| Crystal | Case | Method | Remark | Second-order elastic constant C11 [GPa] | Second-order elastic constant C22 [GPa] | Second-order elastic constant C33 [GPa] | Second-order elastic constant C23 [GPa] | Second-order elastic constant C13 [GPa] | Second-order elastic constant C12 [GPa] |
|---|---|---|---|---|---|---|---|---|---|
| ZrO<sub>2</sub>:Sr (Pca2₁, 3.12% cation-site substitution, 1.56% of O sites vacant for charge balance) | ε<sub>biax</sub> = +3%, (111) film, one Zr<sub>31</sub>SrO<sub>63</sub> SQS, monodomain, axes: 1 long, 3 along P (P = 0 in fluorite) | DFT (LDA) | not checked against measurements | 283 | 364 | 370 | 118 | 91 | 114 |
| polar o-ZrO<sub>2</sub> with 12.5% of the cations replaced by Ce | ε<sub>biax</sub> = 0%, (111) film, one Zr<sub>28</sub>Ce<sub>4</sub>O<sub>64</sub> SQS, monodomain, axes: 1 long, 3 along P (P = 0 in fluorite) | DFT (LDA) | not checked against measurements | 373 | 388 | 378 | 143 | 137 | 160 |